Computed values

Q: What does PBEsol+DMFT give for MgNbIrZn [F-43m]?
A: The largest lasting moment of a d shell in the paramagnet is 0.000 μB and the largest instantaneous moment of a d shell is 1.763 μB.

Task: estimate the PBEsol+DMFT result for VRh [Cmmm].
Answer: largest lasting moment of a d shell in the paramagnet 0.360 μB, largest instantaneous moment of a d shell 1.894 μB and mass enhancement of the quasiparticles 1.389

Task: estimate the PBEsol+DMFT result for ScTiAl6 [Fm-3m].
Answer: largest lasting moment of a d shell in the paramagnet 0.134 μB, largest instantaneous moment of a d shell 1.661 μB and mass enhancement of the quasiparticles 1.076

Q: What does PBEsol+DMFT give for Cs2Pd2CoS4 [Fmmm]?
A: The largest lasting moment of a d shell in the paramagnet is 1.123 μB and the largest instantaneous moment of a d shell is 1.532 μB.

Q: What does PBEsol+DMFT give for La2Ni2Al [Immm]?
A: The largest lasting moment of a d shell in the paramagnet is 0.066 μB, the largest instantaneous moment of a d shell is 1.009 μB and the mass enhancement of the quasiparticles is 1.163.

Task: estimate the PBEsol+DMFT result for BeAgVO4 [I-4].
Answer: largest lasting moment of a d shell in the paramagnet 0.036 μB and largest instantaneous moment of a d shell 1.472 μB

Q: What does PBEsol+DMFT give for CoIrAg [I4mm]?
A: The largest lasting moment of a d shell in the paramagnet is 0.916 μB, the largest instantaneous moment of a d shell is 1.681 μB and the mass enhancement of the quasiparticles is 1.875.

Task: estimate the PBEsol+DMFT result for RuTiAl [I4mm] (+2.25% shear strain between [110] and [001]).
Answer: largest lasting moment of a d shell in the paramagnet 0.301 μB, largest instantaneous moment of a d shell 1.613 μB and mass enhancement of the quasiparticles 1.234

Task: estimate the PBEsol+DMFT result for baddeleyite-type titanium dioxide.
Answer: largest lasting moment of a d shell in the paramagnet 0.000 μB and largest instantaneous moment of a d shell 1.163 μB

Q: What does PBEsol+DMFT give for rutile ruthenium dioxide (+1.5% uniaxial strain along [100])?
A: The largest lasting moment of a d shell in the paramagnet is 0.688 μB, the largest instantaneous moment of a d shell is 1.673 μB and the mass enhancement of the quasiparticles is 1.710.

Task: estimate the PBEsol+DMFT result for Hf2MoPd [Cmmm].
Answer: largest lasting moment of a d shell in the paramagnet 0.136 μB, largest instantaneous moment of a d shell 1.714 μB and mass enhancement of the quasiparticles 1.059

Q: What does PBEsol+DMFT give for Ti2W [P-3m1]?
A: The largest lasting moment of a d shell in the paramagnet is 0.172 μB, the largest instantaneous moment of a d shell is 1.637 μB and the mass enhancement of the quasiparticles is 1.136.

Task: estimate the PBEsol+DMFT result for LaRhTe [F-43m] (on the lattice of ScRhTe).
Answer: largest lasting moment of a d shell in the paramagnet 0.035 μB and largest instantaneous moment of a d shell 1.122 μB

Task: estimate the PBEsol+DMFT result for L12 Fe3Pt [Pm-3m] (+1.5% biaxial strain in the (111) plane).
Answer: largest lasting moment of a d shell in the paramagnet 2.285 μB and largest instantaneous moment of a d shell 2.647 μB

Q: What does PBEsol+DMFT give for face-centered cubic palladium (-0.8% biaxial strain in the (110) plane)?
A: The largest lasting moment of a d shell in the paramagnet is 0.131 μB, the largest instantaneous moment of a d shell is 0.733 μB and the mass enhancement of the quasiparticles is 1.283.

Q: What does PBEsol+DMFT give for Au3NbTe4 [P-43m]?
A: The largest lasting moment of a d shell in the paramagnet is 0.049 μB and the largest instantaneous moment of a d shell is 1.745 μB.